Computed values

With DFT-PBEsol, we obtain for a bismuth-on-tellurium substitution (site 4 of 8) in Mg<sub>3</sub>Cd<sub>5</sub>Te<sub>8</sub> (space group Pm, no. 6) (1 in 16) a substitution energy of 2.17 eV.

Calculations on a silicon-on-aluminum substitution (next to 6 Al, 3 Cu and 3 Ti) in Ti<sub>2</sub>CuAl (space group P3m1, no. 156) (1 in 8) with DFT-r2SCAN yield a substitution energy of 0.22 eV.